First-principles data

DFT-r2SCAN run on Li2LuYSe4 (P2/m) finished: calculated bandgap energy = 2.01 eV
DFT (LDA) run on At3Ga2 (I4_1/amd, no. 141), +1.5% biaxial strain in the (110) plane, other dimensions held (remark: without LO-TO splitting) finished: top zone-centre optical mode = 122 cm-1
DFT-HSE06 run on Cu5Ge (R32, no. 155), +1.6% biaxial strain in the (0001) plane finished: electronic density of states near the Fermi level (within about 0.2 eV) = 0.248 states/eV per atom, E(ε) − E(0) = 5.003 meV atom⁻¹, direction-averaged in-plane stress σip (positive for tension) = 3.612 GPa
SevenNet-l3i5 (machine-learned potential) run on Ag3GaIn2O6 (C2/m, no. 12) (remark: without LO-TO splitting) finished: top zone-centre optical mode = 580 cm-1
PET-MAD-S 1.6 (machine-learned potential) run on Ta5NbAs2P4 (P1) finished: bulk modulus = 170 GPa
r²SCAN+D3(BJ) run on BSe (Fmm2, no. 42) (remark: without LO-TO splitting) finished: top zone-centre optical mode = 1003 cm-1
DFT-PBEsol run on Pt3Zn (P4/mmm, no. 123) finished: calculated bandgap energy = 0.00 eV
DFT-PBEsol run on Ba3SnTe4 (Pm-3m, no. 221) finished: formation energy from the elements = -1.34 eV atom⁻¹
DFT-PBEsol run on AgLaPt2Tl2 (Cccm, no. 66) finished: electronic density of states near the Fermi level (within about 0.4 eV) = 0.647 states/eV per atom, shear modulus (VRH average) = 32.87 GPa, isotropic Young's modulus in the Voigt–Reuss–Hill (VRH) scheme = 89.65 GPa, νH = 0.364, longitudinal wave velocity of the polycrystalline aggregate = 3.385 km/s, polycrystalline shear wave velocity = 1.567 km/s
DFT-r2SCAN run on BIn3P3Sb (Amm2, no. 38) finished: mass per unit volume = 4.979 g/cc, average nearest-neighbor distance = 2.307 angstrom, unit-cell edge length a = 4.061 angstrom, cell length b = 8.055 angstrom, length of lattice vector c = 11.62 angstrom, avg. NN distance at the In site (4 neighbors) = 2.588 angstrom
vdW-DF-C09 run on tetradymite (Bi2STe2) (R-3m, no. 166) finished: formation energy from the elements = -0.40 eV atom⁻¹
PBEsol+DMFT run on Mo6IrPt (Pm-3) finished: largest paramagnetic-state d-shell local moment at long times = 0.158 Bohr magnetons, maximum instantaneous local moment of a d shell = 1.776 Bohr magnetons, quasi-particle mass in units of the bare band mass = 1.121
mTASK run on FeRbSe2 (C2/c, no. 15), +1.6% biaxial strain in the (010) plane finished: calculated bandgap energy = 1.90 eV
DFT-PBEsol run on CoPtSi4 (P4/mmm, no. 123) finished: highest Γ-point phonon frequency of the simulation cell = 443.6 cm-1
r²SCAN+rVV10 run on S4WZn (P2/c, no. 13) finished: mean W–neighbor distance (6 nearest neighbors) = 2.387 angstrom
HSE12s run on O2Ti3VZr2 (Imm2, no. 44) finished: calculated bandgap energy = 0.00 eV